Calculated properties

When the reaction SiF3N(CH3)2* → N(CH3)2* + SiF3* on Si-terminated IrSi(011) (axes b < a < c) is calculated with rev-vdW-DF2, the N-Si bond length in the transition state (breaking bond) is 1.88 Å, the absolute value of the transition-state imaginary frequency, frozen slab is 66 cm⁻¹, the Q_ads^TS (Bader, net) is -0.29 e and the zero-point vibrational energy correction to the forward reaction barrier is -0.01 eV.